Calculated properties

| Crystal | Space group | System | Functional | Work function [eV] |
|---|---|---|---|---|
| cubic Laves phase EuPt2 | - | (100) facet, top layer Eu, then 2 Pt | r2SCAN | 2.57 |
| TiTaN2 | P4/mmm | (001) surface, ending in TiN over TaN | r2SCAN | 2.86 |
| Co2 Ho1 Si2 | #139 | (001) facet, top layer Si, then 2 Co | r2SCAN | 4.65 |
| Ge1 La8 S4 Se3 | #166 | (0001) facet, top layer 4 S, then 4 La | r2SCAN+rVV10 | 5.47 |
| La2 P1 S1 | #123 | (001) facet, top layer LaP, then LaS | r2SCAN+rVV10 | 2.87 |
| C11b Zr2Cu | - | (101) facet, top layer Cu, then Zr | r2SCAN | 3.98 |
| Cu1 Rh4 Sc3 | #166 | (0001) facet, top layer Sc, then Rh | r2SCAN | 2.77 |
| Ca3 O6 Ta1 | #148 | (10-11) facet, top layer O, then Ca, O and Ta | r2SCAN | 5.38 |